Computed values

Compound  Symmetry  experimental value  Functional  Result
Be8Ni4Co  C2/m  -  r2SCAN  crystal density 5.52 g/cc; energy above the lowest-energy combination of other phases 14 meV atom⁻¹; E_coh 4.49 eV atom⁻¹; D(E_F) 0.23 per eV per atom
ZnAl2GeSb4  I-4  -  r2SCAN+rVV10  crystal density 4.92 g/cc; energy above the lowest-energy combination of other phases 22 meV atom⁻¹; E_coh 3.17 eV atom⁻¹
FeCsF6  Cmmm  -  r2SCAN+U  crystal density 3.72 g/cc; energy above the lowest-energy combination of other phases 7 meV atom⁻¹
AlGeBO5  Pnnm  -  r2SCAN  crystal density 4.08 g/cc; energy above the lowest-energy combination of other phases 66 meV atom⁻¹; E_coh 5.95 eV atom⁻¹
Ga4In6Te25  C2/m  -  r2SCAN+rVV10  crystal density 5.86 g/cc; energy above the lowest-energy combination of other phases 8 meV atom⁻¹; E_coh 2.88 eV atom⁻¹
AlHg2CuTe4  I-42m  -  r2SCAN  crystal density 6.68 g/cc; energy above the lowest-energy combination of other phases 9 meV atom⁻¹; E_coh 2.49 eV atom⁻¹
MgNa2GeTe4  I-4  -  r2SCAN+rVV10  crystal density 4.01 g/cc; energy above the lowest-energy combination of other phases 68 meV atom⁻¹; E_coh 2.95 eV atom⁻¹
Dy2Ni2Pb  P4/mbm  -  PBEsol  crystal density 11.07 g/cc; D(E_F) 0.66 per eV per atom
BaCa2SbN  P63/mmc  -  r2SCAN  crystal density 4.51 g/cc; energy above the lowest-energy combination of other phases 55 meV atom⁻¹; E_coh 3.88 eV atom⁻¹
Be5PoTe4  R3m  -  r2SCAN+rVV10  crystal density 5.55 g/cc; energy above the lowest-energy combination of other phases 4 meV atom⁻¹; E_coh 3.58 eV atom⁻¹
double perovskite GdBa2SbO6  -  density = 7.054 g/cm³  r2SCAN  crystal density 7.04 g/cc; energy above the lowest-energy combination of other phases -99 meV atom⁻¹; E_coh 5.67 eV atom⁻¹
Al2Nb2ZrHf3  Pmmm  -  r2SCAN  crystal density 9.25 g/cc; energy above the lowest-energy combination of other phases 56 meV atom⁻¹; E_coh 5.83 eV atom⁻¹; D(E_F) 0.70 per eV per atom
Be2Pt2Mg  P4_2/mnm  -  PBEsol  crystal density 11.79 g/cc; energy above the lowest-energy combination of other phases -44 meV atom⁻¹; D(E_F) 0.26 per eV per atom
Na4CaC3N6  Im-3m  -  r2SCAN  crystal density 2.25 g/cc; energy above the lowest-energy combination of other phases -21 meV atom⁻¹; E_coh 4.87 eV atom⁻¹
Ni4Fe3Mn  I4/mmm  -  r2SCAN  crystal density 8.28 g/cc; energy above the lowest-energy combination of other phases 46 meV atom⁻¹; E_coh 4.57 eV atom⁻¹; D(E_F) 0.64 per eV per atom
CoFe3Pa2  R-3m  -  r2SCAN  crystal density 12.50 g/cc; energy above the lowest-energy combination of other phases 32 meV atom⁻¹; E_coh 5.31 eV atom⁻¹; D(E_F) 1.06 per eV per atom
Ti6Ru3Os3AsP5  P31m  -  r2SCAN  crystal density 9.18 g/cc; energy above the lowest-energy combination of other phases 44 meV atom⁻¹; E_coh 6.01 eV atom⁻¹; D(E_F) 0.81 per eV per atom
IrRh2  Cmcm  -  r2SCAN  crystal density 15.87 g/cc; energy above the lowest-energy combination of other phases 27 meV atom⁻¹; E_coh 6.00 eV atom⁻¹; D(E_F) 1.14 per eV per atom
AlBe2Ir5Hf2  P4/mbm  -  r2SCAN  crystal density 16.40 g/cc; energy above the lowest-energy combination of other phases -33 meV atom⁻¹; E_coh 6.97 eV atom⁻¹; D(E_F) 0.15 per eV per atom
zircon-type tantalum borate  -  density = 7.86 g/cm³ (behierite)  r2SCAN  crystal density 8.00 g/cc; energy above the lowest-energy combination of other phases -68 meV atom⁻¹; E_coh 7.18 eV atom⁻¹
Li2SnS3  C2/m  Li2SnS3 (monoclinic, C2/c): density = 3.507 g/cm³ (X-ray density)  r2SCAN+rVV10  crystal density 3.52 g/cc; energy above the lowest-energy combination of other phases -23 meV atom⁻¹; E_coh 3.72 eV atom⁻¹
FeMnGe  I4mm  -  r2SCAN  crystal density 7.74 g/cc; E_coh 3.95 eV atom⁻¹; D(E_F) 0.622 per eV per atom
TlInSe2  R3m  TlInSe2 (tetragonal, I4/mcm): density = 7.18 g/cm³ (single crystal, 293 K)  r2SCAN  crystal density 7.27 g/cc; energy above the lowest-energy combination of other phases 27 meV atom⁻¹; E_coh 3.03 eV atom⁻¹
Cu3AsS3  R3c  Cu3AsS3 (I-43m): density = 4.5 g/cm³ (approximate)  r2SCAN+rVV10  crystal density 4.88 g/cc; energy above the lowest-energy combination of other phases 72 meV atom⁻¹; E_coh 3.75 eV atom⁻¹
Cu2Na2SeS  P-6m2  -  r2SCAN+rVV10  crystal density 4.27 g/cc; energy above the lowest-energy combination of other phases 42 meV atom⁻¹; E_coh 3.46 eV atom⁻¹
GaRb2CsOS2  P2_1/c  -  r2SCAN  crystal density 3.75 g/cc; energy above the lowest-energy combination of other phases -3 meV atom⁻¹; E_coh 3.47 eV atom⁻¹
Bi3As  R-3m  -  r2SCAN+rVV10  crystal density 9.17 g/cc; energy above the lowest-energy combination of other phases 46 meV atom⁻¹; E_coh 2.65 eV atom⁻¹; D(E_F) 0.11 per eV per atom
AlGaN2  Pmn2_1  -  r2SCAN+rVV10  crystal density 4.78 g/cc; energy above the lowest-energy combination of other phases 5 meV atom⁻¹; E_coh 5.28 eV atom⁻¹
MoAs2Te2  P3m1  -  r2SCAN  crystal density 6.03 g/cc; energy above the lowest-energy combination of other phases -1 meV atom⁻¹; E_coh 3.36 eV atom⁻¹
nitrogen(III) fluoride (NF3)  Fd-3  -  r2SCAN+rVV10  crystal density 1.82 g/cc; energy above the lowest-energy combination of other phases 20 meV atom⁻¹; E_coh 2.42 eV atom⁻¹
rubidium tantalate (RbTaO3)  Pm-3m  -  r2SCAN  crystal density 7.96 g/cc; energy above the lowest-energy combination of other phases 24 meV atom⁻¹; E_coh 6.28 eV atom⁻¹
CsCl-type MgY  -  -  r2SCAN+rVV10  crystal density 3.42 g/cc; E_coh 3.20 eV atom⁻¹; D(E_F) 1.181 per eV per atom